Calculated properties

compound & symmetry & method & result \\
\hline
C18H16N2O & P-1 & r²SCAN+rVV10 & electrons per atom (filled shells, C 2p) 2.8; band centre from the valence band top (filled shells, C 2p) -4.79 eV; electrons per atom (filled shells, H 1s) 0.7; band centre from the valence band top (filled shells, H 1s) -5.37 eV; electrons per atom (filled shells, O 2p) 4.6; band centre from the valence band top (filled shells, O 2p) -3.04 eV \\
tetragonal Pt-In-Sn compound Pt$_{12}$In$_{3}$Sn & P4/mmm & r2SCAN & electrons per atom (filled shells, Pt 5d) 9.0; band centre from the Fermi level (filled shells, Pt 5d) -3.15 eV; electrons per atom (filled shells, In 5s) 1.2; band centre from the Fermi level (filled shells, In 5s) -6.28 eV; electrons per atom (filled shells, In 5p) 2.0; band centre from the Fermi level (filled shells, In 5p) -4.69 eV \\
orthorhombic Zr-Ir-Pd compound Zr$_{3}$IrPd$_{2}$ & Cmmm & r2SCAN & electrons per atom (filled shells, Zr 4d) 3.0; band centre from the Fermi level (filled shells, Zr 4d) -2.62 eV; electrons per atom (filled shells, Ir 5d) 7.9; band centre from the Fermi level (filled shells, Ir 5d) -3.59 eV; electrons per atom (filled shells, Pd 4d) 9.2; band centre from the Fermi level (filled shells, Pd 4d) -3.65 eV \\
tetragonal francium lithium tungsten oxide FrLiWO$_{4}$ & I-4 & r²SCAN+U & electrons per atom (filled shells, W 5d) 3.2; band centre from the valence band top (filled shells, W 5d) -2.94 eV; electrons per atom (filled shells, O 2p) 4.9; band centre from the valence band top (filled shells, O 2p) -1.49 eV \\
Y6SnSe2S3 & C2/m & r2SCAN & electrons per atom (filled shells, Y 4d) 2.1; electrons per atom (filled shells, Sn 5s) 1.3; band centre from the Fermi level (filled shells, Sn 5s) -7.61 eV; electrons per atom (filled shells, Sn 5p) 3.2; band centre from the Fermi level (filled shells, Sn 5p) -1.90 eV; electrons per atom (filled shells, Se 4p) 4.7 \\
Ca3Al3N5 & P-1 & r2SCAN & electrons per atom (filled shells, Al 3p) 0.9; band centre from the valence band top (filled shells, Al 3p) -2.87 eV; electrons per atom (filled shells, N 2p) 4.7; band centre from the valence band top (filled shells, N 2p) -1.84 eV \\
Nb5AlAs2 & I4/mcm & r2SCAN & electrons per atom (filled shells, As 4p) 3.5; band centre from the Fermi level (filled shells, As 4p) -4.67 eV \\
monoclinic potassium yttrium bismuth sulfide K$_{3}$YBi$_{2}$S$_{6}$ & C2/m & r²SCAN+rVV10 & electrons per atom (filled shells, S 3p) 4.9; band centre from the valence band top (filled shells, S 3p) -1.68 eV \\